Task: estimate the DFT-r2SCAN result for Cr6O in P-31m (remark: doubtful: the reference from which the result counts may be unsound).
Answer: formation energy 0.15 eV/atom

Task: estimate the DFT (LDA) result for NiGeO2 in P4/nmm.
Answer: formation energy -1.06 eV/atom

Q: What does LAK give for La3FeO6 in Cmc21 (FM spin arrangement) (remark: doubtful: it includes the strain energy of another functional's geometry)?
A: The formation energy is -3.37 eV/atom.

Task: estimate the DFT-PBEsol result for BaAgSi6 in P4/mmm.
Answer: formation energy 0.01 eV/atom

Q: What does DFT-HSE06 give for SrGa4Ge3 in P4/mmm?
A: The formation energy is -0.08 eV/atom.

Q: What does vdW-DF-cx give for Pd2Pt6Ga in Imm2 (remark: doubtful: it includes the strain energy of another functional's geometry)?
A: The formation energy is -0.21 eV/atom.

Task: estimate the DFT (LDA) result for CsScCdF6 in P312.
Answer: formation energy -3.51 eV/atom

Q: What does RPA@PBEsol give for Heusler MnCo2Sb in Fm-3m (remark: doubtful: it includes the strain energy of another functional's geometry)?
A: The formation energy is -0.13 eV/atom.

Q: What does SevenNet-l3i5 (machine-learned potential) give for Ta8AlP3 in P422?
A: The formation energy is -0.59 eV/atom.

Q: What does DFT-r2SCAN give for Rb2Li2SeTe in P4mm?
A: The formation energy is -1.32 eV/atom.

Task: estimate the DFT-PBEsol result for YMn2Co2 in I4/mmm (remark: not the ground state).
Answer: formation energy 0.02 eV/atom

Task: estimate the rev-vdW-DF2 result for C2HgN2Se2 in C2/m.
Answer: formation energy 0.40 eV/atom